Simulation summary

- K2NaAlF6 (Fm-3m), -0.75% biaxial strain in the (111) plane: DFT (PBEsol) lattice parameter a 8.095 angstrom, density ρ 3.032 g cm⁻³, nearest-neighbor distance averaged over all atoms 2.066 angstrom, shortest F–neighbor distance in the first coordination shell 1.817 angstrom, maximum distance from F to its first-shell neighbors 1.817 angstrom, out-of-plane strain ε_⊥ for the (111) orientation 0.555 % [lab value: unstrained K2NaAlF6 (cubic elpasolite, Fm-3m): a = 8.122 Å; unstrained K2NaAlF6 (elpasolite, Fm-3m): density 2.99 g/cm³ (measured specific gravity)]
- BiSbSTe2 (R3m), under biaxial strain of +1.2% in the (0001) plane: PBE+D3(BJ) lattice parameter a 4.247 angstrom, c 28.53 angstrom, density ρ 6.907 g cm⁻³, nearest-neighbor distance averaged over all atoms 2.938 angstrom, shortest Bi–neighbor distance in the first coordination shell 3.035 angstrom, maximum distance from Bi to its first-shell neighbors 3.286 angstrom
- MnFe2 (P-3m1), under biaxial strain of +0.75% in the (0001) plane: DFT (PBE) lattice parameter a 4.042 angstrom, c 2.417 angstrom, density ρ 8.092 g cm⁻³, nearest-neighbor distance averaged over all atoms 2.417 angstrom, shortest Mn–neighbor distance in the first coordination shell 2.417 angstrom, maximum distance from Mn to its first-shell neighbors 2.470 angstrom
- MnFe2Ni3 (Pmmm): DFT (PBEsol) lattice parameter a 2.450 angstrom, cell length b 3.547 angstrom, c 7.373 angstrom, density ρ 8.881 g cm⁻³, nearest-neighbor distance averaged over all atoms 2.449 angstrom, shortest Mn–neighbor distance in the first coordination shell 2.450 angstrom